Task: estimate the one-shot HSE06 on r2SCAN+rVV10 orbitals and geometries result for a freestanding anatase-phase (I41/amd) TiO2 nanosheet with (101) faces and 6 cation layers ((2×1) slab cell, clean, 1 Ba-for-Ti substitution and 1 V_O per 39 Å² surface unit cell, dopants in the surface cation plane) (remark: not checked against measurements).
Answer: solution energy (taking up rock-salt BaO and giving off rutile TiO2) -0.639 eV per Ba